Calculated properties

r²SCAN+rVV10 gives MoO2Cl2 adsorbed on a full inhibitor layer of dichlorodimethylsilane (bound by SiMe2Cl2 + H* → SiC2H6Cl* + HCl; 3.6 per nm²), less one molecule per cell, on a-Al₂O₃ with a surface OH coverage of 7.2 per nm² (1.11 nm² of surface per supercell) (remark: one patch of a glass that a learned potential made; the slab has a lower form) a shortest O–H distance between the molecule and the surface (O in the molecule, H in the surface) of 1.88 angstrom, a precursor Mo height relative to the top of the undisturbed layer (highest heavy atom) of -1.0 angstrom and a Bader charge of the adsorbate of -0.03 e.

r²SCAN+rVV10 predicts that tris(tert-butoxy)(hydroxy)silane adsorbed on a-SiO₂ with a surface OH coverage of 4.1 per nm² (1.45 nm² of surface per supercell) (remark: one patch of a glass that a learned potential made; the slab has a lower form) has a shortest O–H distance between the molecule and the surface (O in the molecule, H in the surface) of 1.61 angstrom and a Bader charge of the adsorbate of 0.08 e.

r²SCAN+rVV10 gives MoO2Cl2 adsorbed on a full inhibitor layer of benzenethiol (bound by PhSH + NH2* → C6H5S* + NH3; 3.4 per nm²) on NH₂/NH-terminated amorphous Si₃N₄ (4.3 NH₂/nm², 4.3 NH/nm²) (1.16 nm² of surface per supercell) (remark: one patch of a glass that a learned potential made; the slab has a lower form) a shortest O–H distance between the molecule and the surface (O in the molecule, H in the surface) of 2.09 angstrom, a shortest Mo–N distance between the molecule and the surface (Mo in the molecule, N in the surface) of 2.25 angstrom, a precursor Mo height relative to the top of the undisturbed layer (highest heavy atom) of -2.8 angstrom and a Bader charge of the adsorbate of -0.26 e.

r²SCAN+rVV10 predicts that H2O adsorbed on a full inhibitor layer of 3-hexyne (bound by hexyne + H* → C6H11*; 2.8 per nm²) on Cu₂O(100) surface bearing 5.6 bridging OH groups per nm², representing the native oxide of copper (1.43 nm² of surface per supercell) has a shortest O–H distance between the molecule and the surface (O in the molecule, H in the surface) of 1.76 angstrom, a shortest H–O distance between the molecule and the surface (H in the molecule, O in the surface) of 1.77 angstrom and a Bader charge of the adsorbate of 0.00 e.